Calculated properties

## simulation model 2 of a non-crystalline SiO<sub>2</sub> layer over non-crystalline InGaZnO<sub>4</sub>, In atom (bonded to 4 O at 2.07 to 2.25 Å and 1 N at 2.09 Å; bonded to the added N; 1.6 Å into the amorphous InGaZnO4 from the interface) at an O vacancy with 2 N in place of 2 O beside it (charge 0; 1.3 Å into the amorphous InGaZnO4 from the interface) in a stack
r²SCAN ΔSCF on HSE06 geometries results
remark: atoms' shifts narrowly missed their lab check; one small model of the interface; includes a wider rearrangement of the stack; atoms move off their sites
indium 3d binding energy minus its average over the interior of the amorphous InGaZnO<sub>4</sub> lacking the defect: 0.24 eV